PBEsol on r2SCAN geometries predicts that Al on Ir's site in IrSi (Pnma) (remark: not checked against measurements) has a solution energy of Al relative to bulk Al and bulk Ir of 0.55 eV.
rev-vdW-DF2//r2SCAN+rVV10 predicts that the reaction Al* + 3 F* + 3 iPrOH(g) → Al vacancy + Al(OiPr)3(g) + 3 HF(g) at a top Al atom (originally bonded to 3 O and 3 F) on (0001) surface of fluorinated α-Al$_2$O$_3$, 15.3 F atoms/nm² (surface unit cell of 1.37 nm²) (remark: r2SCAN+rVV10 missed its lab check on which materials etch) has an overall ΔE per removed atom of 5.43 eV.
HSE06 predicts that a Si dangling bond (backed by three C) with N in place of the Si near the interface of SiO2 on the polar faces of 4H-SiC (model 2) (0.8 Å into the 4H-SiC from interface 1, the Si face, (0001), of 4H-SiC against SiO2) (remark: one site in one model; shallow levels aren't counted) has a q(E$_F$ = E$_{VBM}$), 4H-SiC of 1 e and an equilibrium charge state at E$_F$ = E$_C$ in 4H-SiC of 0.00 e.
binary-encounter-Bethe (BEB) theory on Hartree-Fock orbitals with an ωB97M-V threshold predicts that gaseous MoCl4(thf)2 (name: tetrachlorobis(tetrahydrofuran)molybdenum) (remark: not checked against measurements; its ionization threshold is unsure) has an electron-impact ionization rate constant (Maxwellian EEDF, T$_e$ = 2 eV) of 8.3e-16 m³/s, an electron-impact ionization rate constant (Maxwellian EEDF, T$_e$ = 3 eV) of 7e-15 m³/s, an electron-impact ionization rate constant (Maxwellian EEDF, T$_e$ = 5 eV) of 4.7e-14 m³/s and an electron-impact ionization rate constant (Maxwellian EEDF, T$_e$ = 10 eV) of 2.6e-13 m³/s.
r²SCAN gives an In atom (neighbours O at 2.12, 2.25, 2.26, 2.30 and 2.33 Å; H at 1.79 Å; nearest metal In at 3.15 Å; 1.79 Å from the defect) at interstitial H (charge -1; as H on metal; nearest metals In at 1.8 Å, Zn at 2.6 Å, In at 3.1 Å, Zn at 3.1 Å and Zn at 3.1 Å) in amorphous In-Zn oxide (In:Zn = 1:1) (remark: such values missed their lab check, which had only other elements; a learned potential made the glass; usually not the lowest form at this charge) a ¹¹⁵In NMR quadrupolar coupling parameter C_Q of 326 MHz and an EFG asymmetry parameter η of 0.70.
GGA-PBEsol gives Al-site W at the Σ11 (113) symmetric grain boundary ([1-10] tilt axis) of L12-type Al$_3$Sc (one segregated atom for every 1.11 nm² of boundary) (remark: not checked against measurements) a solute binding energy at the most stable site relative to a substitutional site in bulk Al$_3$Sc, negative if bound of -0.11 eV.
r2SCAN with a full core hole gives an O atom (neighbours Ga at 1.86 Å (which has 4 O), In at 2.13 Å (5 O), In at 2.14 Å (6 O); 3.25 Å from the defect) at an O vacancy (charge +2; the missing O was bonded to 2 In and 1 Ga; nearest metals In at 2.1 Å, In at 2.4 Å, Ga at 2.8 Å, Ga at 3.1 Å and Zn at 3.3 Å) in amorphous In-Ga-Zn-O (In:Ga:Zn = 2:3:1) (remark: such values missed their lab check; a learned potential made the glass; includes a lasting rearrangement of the glass) a ΔE$_{onset}$ (O K-edge XAS, relative to the same atom without the defect) of -0.55 eV and an O K-edge XAS spectral centroid relative to that of the same atom in the absence of the defect of 0.30 eV.
r²SCAN predicts that WC (P-6m2) (WC-type, equibiaxial tensile strain in the (10-10) plane, relaxed along the plane normal) has a min. phonon freq. (8% biaxial strain, small-supercell q-points, excl. Γ acoustic modes, imaginary if < 0) of 3.77 THz and a min. phonon freq. (10% biaxial strain, small-supercell q-points, excl. Γ acoustic modes, imaginary if < 0) of 3.36 THz.
LAK on r2SCAN geometries gives bulk GaP (F-43m) in which 3.12% of the gallium sites are occupied by beryllium (impurity density 7.7×10²⁰ cm⁻³) (periodic dopants in the neutral charge state, lattice vectors of the r2SCAN-relaxed undoped host, spin-orbit effects omitted) (remark: not checked against measurements) a Fermi level position below the VBM in a rigid-band model of the undoped host with the same number of holes of 0.208 eV and a DOS at the Fermi level in the rigid-band approximation (undoped host, same hole density) of 5.7e+21 per eV per cm³.
r2SCAN ΔSCF on r2SCAN+rVV10 geometries predicts that a Cl atom (bonded to Si, and to Ir of the surface) of intact adsorbed SiCl2 on Ir(111), with a quarter layer of O in fcc hollows (2×2) (coverage 0.98 per nm²) (remark: its lab check passed, but had no case like this; a bond of the surface opens) has a Cl 2p3/2 binding energy (referenced to the Fermi level, calibrated to one measured line) of 198.67 eV.
HISS + transition-state theory with a kT/h prefactor predicts that Si dangling bond back-bonded to two Si and one O near the HfSiO$_4$/Si(001) interface (0.7 Å into the Si from interface 1, the upper (001) face of Si against HfSiO4, total charge 0, reaction: Si• + H2O → Si-OH + H) (remark: one path at one site in one model; the released atom ends up bonded, not free; more than one step, with one saddle converged; not checked against measurements) has a log10(k$_{rev}$/s⁻¹) with zero-point energy correction at 125 °C of -1.2 and a log10(k$_{rev}$/s⁻¹) with zero-point energy correction at 400 °C of 4.8.
rev-vdW-DF2 predicts that the reaction Al(CH3CH(CH2)CH3)(acac)* → Al(CH3CH(CH2)CH3)* + acac* on Al/Cu-terminated η2-CuAl(001) (axes b < c < a) (acac: acetylacetonate) (remark: this method missed its lab check) has a transition-state energy relative to the adsorbed reactant of 1.75 eV.
HSE06 gives the hydrogen-silicon pair (H$_\text{i}$–Si$_\text{Zn}$) in wurtzite ZnO (P6$_3$mc) (spin magnetic moments of 1 and 0 μB in charge states +2 and +1, respectively) (remark: one charge is never the lowest (negative U); the pair isn't bound at some charges) a configuration-coordinate difference ΔQ between the q = +2 and q = +1 equilibrium geometries of 2.71 amu^½ Å and a maximum displacement of any atom between the q = +2 and q = +1 geometries of 0.52 Å.
LAK on r2SCAN geometries predicts that an O atom (bonded to 4 Zn at 1.86 to 2.14 Å) in amorphous In-Ga-Zn-O (In:Ga:Zn = 2:1:3) (defect-free quenched configuration #3) (remark: such values missed their lab check; a learned potential made the glass) has a C_Q (e²qQ/h) of ¹⁷O of 2.25 MHz.
PBEsol (partly with r2SCAN force constants) + T-matrix and Boltzmann transport gives tantalum on the aluminum site (TaAl) in w-AlN (q = +1, spin 1/2, defects at 1×10²⁶ m⁻³, phonon-electron scattering omitted, mean over crystal directions) (remark: the same calculation in r2SCAN missed its lab check on dopants that give free carriers; leaves out scattering by the defect's spin or reorientation; from a small supercell, whose images affect the defect strongly; the force constants are rough; sensitive to a small gap between the defect's levels) a lattice thermal conductivity at 300 K with defect scattering from the mass difference only of 113 W m⁻¹ K⁻¹.
HSE06 on r2SCAN+rVV10 geometries gives wurtzite GaN with In on 16.7% of the cation sites ((0001) film at -3% biaxial strain, one quasi-random Ga40In8N48 cell, lowest unconstrained path found for polarization reversal in 48 formula units) a calculated bandgap energy (at the transition state) of 2.68 eV.
LC-ωPBE-D3(BJ)/SMD//B3LYP-D4 gives the wet-chemical oxidation of silicon by an aqueous NH$_3$/H$_2$O$_2$ mixture as modeled at the Si-Si bond of the SiH(SiH$_3$)F-SiH$_3$ cluster (stepwise oxidation mechanism, with 3 additional explicit waters, etchant as a preformed complex at 1 M) (remark: this method missed its lab check) an activation free energy at 25 °C (largest rise from the reactants or any earlier minimum) of 57.9 kJ/mol and a log10 of the reaction rate per bond in 1/s from the Eyring equation at 25 °C with the preassociated etchant complex at 1 M of 2.6.
rev-vdW-DF2 predicts that SiF$_3$N(CH$_3$)$_2$/ZrSi$_2$(021) (c < a < b setting, Si-terminated) (remark: this method missed its lab check on binding energies) has a ΔG$_{ads}$ (harmonic approximation, 200 °C, 10 Pa) of 0.76 eV, a ΔG$_{ads}$ (harmonic approximation, 300 °C, 10 Pa) of 1.01 eV and a ΔG$_{ads}$ (harmonic approximation, 400 °C, 10 Pa) of 1.26 eV.
rev-vdW-DF2//r2SCAN+rVV10 gives the ligand transfer Cl* + Sn(acac)2 → acac* + SnCl(acac), which hands acac to a top Ni atom (originally bonded to 5 Cl) on (10-14) facet of NiCl$_2$ (surface unit cell of 1.44 nm²) (remark: r2SCAN+rVV10 missed its lab check on barriers; a higher saddle may lie on the way; a lower path may exist; crowded by its periodic images; no saddle was found; the barrier may be largely the molecule's release from another site) an overall energy barrier, desorption included (largest energy rise from any state to any later state) of 1.14 eV.
rev-vdW-DF2 predicts that the reaction CH3N* → CH2N* + H* on Al-terminated D023-ZrAl3(110) has a stretched C-H bond length in the TS geometry (bond breaking) of 1.76 Å, a magnitude of the imaginary vibrational wavenumber at the saddle point, slab kept rigid of 675 cm⁻¹, a net atomic Bader charges summed over the adsorbate in the transition state of -1.98 e and a ZPE correction to E$_a$,fwd of -0.16 eV.
HSE06 (partly with r2SCAN force constants) + T-matrix gives selenium on the nitrogen site (SeN) in β-Si$_3$N$_4$ (P6$_3$/m) (N position 2c on the triad axis, defect with net charge -1) (remark: not checked against measurements; the defect's scattering is probably a little low; a charged defect's resonance can depend on the cell's size; this method makes the pure crystal's conductivity far too high) a lowest resonance frequency in phonon scattering from the phase shifts, including broad resonances of 4.2 THz.
optB88-vdW//rev-vdW-DF2 gives the reaction Al(CH3)2Cl* → Al(CH3)2* + Cl* on Al-terminated RuAl(100) precovered with 1.9 tmm per nm² (1.07 nm² cell, tmm: trimethylenemethane) (remark: the same calculation in rev-vdW-DF2 missed its lab check on clean surfaces' barriers; the barrier may be too high, as the path starts above the reactants' lowest state; the program warned about an electronic state) a transition-state energy relative to the adsorbed reactant of 0.74 eV, an E$_a$,app (from the gas-phase reactant) of -1.10 eV and a ΔE$_a$,app (covered − clean), with gas-phase reference states of 0.18 eV.
r2SCAN+rVV10 gives the band of the Si-O stretch of OH bonded to Mo and Si (one mode per cell) at the reacting site before the step O-H* + O-MoCl4* → (O)2MoCl3* + HCl (earlier: MoCl5 binds at O-H and loses Cl as HCl) on a-SiO$_2$ (4.1 OH/nm²) (1.5 nm² supercell) (remark: not checked against measurements; one small patch, and a learned potential made the glass; less sure, as it couples to atoms that were held) an IR band intensity per simulation cell (electric field along the surface normal) of 74 km/mol.
LAK on r2SCAN geometries predicts that an O atom (bonded to 1 In and 3 Zn at 1.95 to 2.16 Å) in amorphous indium zinc oxide with an atomic In:Zn ratio of 1:2 (defect-free quenched configuration #5) (remark: such values missed their lab check; a learned potential made the glass) has a C_Q (e²qQ/h) of ¹⁷O of 2.76 MHz.
r2SCAN+rVV10//rev-vdW-DF2 gives the elementary step CH$_3$* → CH$_2$* + H* over Ru(10-15) in the presence of 7.4 preadsorbed CH$_3$ species per nm² (1.35 nm² surface supercell) (remark: not checked against measurements) a ΔE$_{rxn}$ (species adsorbed separately) of -0.27 eV.
ωB97X-D3(BJ) predicts that the ligand-exchange pathway from Ga(CH$_3$)$_3$ + SiF$_4$ to Ga(CH$_3$)$_2$F + SiF$_3$CH$_3$ in the gas phase has a Δ‡S at 298 K and 1 bar (singlet PES, referenced to separated reactants) of -173.7 J/(mol K) and a ZPVE term in the enthalpy barrier for the singlet channel with respect to infinitely separated reactants of 7.6 kJ/mol.
RPBE gives Rh at the Σ11 (332)[1-10] symmetric tilt grain boundary in bcc Mo (one solute atom per 0.93 nm²) (remark: the same calculation in r2SCAN missed its lab check) a minimum segregation energy over all sites, relative to a substitutional site in bulk Mo (negative if bound) of -1.45 eV.
r2SCAN+rVV10 predicts that the etch step HBr(g) → Br (on 1 Zr) + H (on 1 O) (HBr splitting its H-Br bond, starting over Zr and O) on hydroxylated monoclinic ZrO$_2$(-111) with 2.3 terminal OH, 2.3 bridging OH and 2.3 H$_2$O per nm² (1.33 nm² supercell) has a HOMO level of the slab before the etch step (E$_{vac}$ = 0) of -6.65 eV, a vacuum-referenced lowest unoccupied eigenvalue of the slab prior to the step of -2.17 eV and a change Δp in the outward component of the cell's electric dipole moment from the starting surface to the activated complex of 0.04 e Å.
GGA-PBEsol gives substitutional strontium (SrSi) in diamond cubic Si (spin-1/2 defect with net charge +1, Sr in an off-center position) (remark: rough, as its spin state depends on the k-points; rough, as an atom is too loosely held to be harmonic; rough, as it relaxed to another structure than r2SCAN's; that move may be an artifact of one k-point; sensitive to a small gap between the defect's levels) an on-site IFC of Sr (softest axis) of 2.3 eV/Å², an intermediate principal value of the onsite force-constant tensor Φ$_{ii}$ of the strontium atom of 3.7 eV/Å² and an on-site force constant of Sr along the stiffest direction of 7.8 eV/Å².
PW6B95-D3(BJ)//ωB97X-D3(BJ) gives the gas-phase insertion SiH(CH3)3 + SiHCl → CH3SiH(CH3)SiHClCH3 a heat of reaction ΔH at 298 K of -192.4 kJ/mol.
LAK on r2SCAN geometries gives an O atom (bonded to 3 Ga at 1.85 to 1.96 Å) (the lower in coupling of 2 such) in amorphous indium gallium oxide with an atomic In:Ga ratio of 1:2 (defect-free quenched configuration #4) (remark: such values missed their lab check; a learned potential made the glass) a C_Q (e²qQ/h) of ¹⁷O of 5.03 MHz.
HSE06 on r2SCAN geometries gives the O atom (of those within 4 Å) whose 1s level changes most at an O vacancy holding one H (charge -1; with two electrons trapped on metals) in amorphous In-Ga-Zn-O (In:Ga:Zn = 1:3:6) (remark: such values missed their lab check; a learned potential made the glass; some sites may ionize in a larger cell; some sites aren't minima in HSE06; some sites include a lasting rearrangement of the glass; most sites are probably less stable than at charge +1) a ¹⁷O NMR quadrupolar coupling magnitude abs(C_Q), averaged over 31 sites of 3.57 MHz, an unsigned ¹⁷O QCC (C_Q), min. over 31 sites of 1.10 MHz, an upper end of the range of ¹⁷O C_Q magnitudes across 31 sites of 5.94 MHz, a site-to-site variation in the absolute ¹⁷O quadrupole coupling constant C_Q (1σ, 31 sites) of 1.50 MHz, an unsigned ¹⁷O QCC (C_Q), avg. of the 4 O(2 Ga, 1 Zn) sites of 4.73 MHz and an unsigned ¹⁷O QCC (C_Q), avg. of the 6 O(1 Ga, 2 Zn) sites of 4.90 MHz.